First-principles data

BaSi2 (P6/mmm), neutral Zn interstitial, 36-atom cell by PBEsol => density of states within about 0.4 eV of the Fermi level 0.502 states/eV per atom
tetragonal Cu4 La4 O4 S1 Se3 (P4mm, no. 99), S_i×, supercell size: 32 atoms by HSE06 => largest shift of a host atom 1.042 Å
(11-20) rhombohedral Co1 Ir2 Pt1 surface (R3m, no. 160), thickness t = 8.1 Å by HSE06 => calculated band gap 0.00 eV
NiSi, (001) film, about 8 Å thick by r²SCAN => density of states within about 0.2 eV of the Fermi level 0.425 states/eV per atom
(100) orthorhombic Ga1 Ti3 surface (Pmmn, no. 59), thickness t = 9.2 Å by LDA => calculated band gap 0.00 eV
(010) orthorhombic Au1 In4 Pd1 Sr2 surface (Amm2, no. 38), thickness t = 11.4 Å by rev-vdW-DF2 (remark: doubtful) => density of states within about 0.2 eV of the Fermi level 0.584 states/eV per atom
CoPtNi3Cu2Al7 (Amm2) by PBEsol => calculated band gap 0.00 eV
hexagonal Ba1 Bi1 Cu1 (P-6m2, no. 187) by PBEsol (remark: without LO-TO splitting) => highest zone-center phonon frequency 158 cm⁻¹
(001) tetragonal ordered Ta0.5Nb0.5C surface (I4_1/amd, no. 141), thickness t = 4.4 Å by r²SCAN => calculated band gap 0.00 eV
tetragonal Al1 Co1 Cu3 (I4mm, no. 107) by r²SCAN => net magnetic moment 0.38 μB per atom
tetragonal Al1 Cl4 Cu1 (I-4, no. 82), Ti_Al, substituted fraction x = 1/5 by PBEsol+SOC => net spin moment of the cell 1 μB, largest spin moment on one atom 0.853 μB, largest orbital moment on one atom, in size 0.037 μB
Ba1 Pd1 Sn3, slab cut parallel to the (100) plane, approx. thickness 10 Å, Pt instead of the outermost Pd by LDA => work function 4.02 eV
VNi2Al (Fm-3m), Sn substituting for Al, 1 in 8 by GAM => substitution energy 0.47 eV
thortveitite-type In2Si2O7, Au_In, substituted fraction x = 1/6 by r²SCAN+rVV10 => substitution energy 6.19 eV
BeCu2I4 (I-42m), Mg substituting for Cu, 1 in 10 by PBEsol => net spin moment of the cell 0.926 μB, largest spin moment on one atom 0.325 μB
hexagonal As1 Ce1 Ni1 (P-6m2, no. 187), Sb_As, substituted fraction x = 1/8 by TM => net spin moment of the cell 6.142 μB, largest spin moment on one atom 0.642 μB